First-principles data

At the PBE level, NaBiS2 (space group R-3m) (-0.5% biaxial strain in the (0001) plane) shows an energy relative to the unstrained structure of 0.426 meV atom⁻¹ and a mean in-plane stress σ_∥ (positive = tensile) of -0.470 GPa. According to MACE-MPA-0 (machine-learned potential), Fe₈Co₅Ni₃ (space group P2/m, #10) (-0.8% equibiaxial strain in (001)) (remark: doubtful: it relaxed to a cell whose proportions differ from the given one's by over 8%) has an energy relative to the unstrained structure of 1.021 meV atom⁻¹ and a mean in-plane stress σ_∥ (positive = tensile) of -1.719 GPa.